formula	symmetry	functional	volume [Å³/atom]
Ac4Co3FeO12	P-1	r²SCAN+U	12
Hf4Fe2Ga5	#10	r²SCAN	17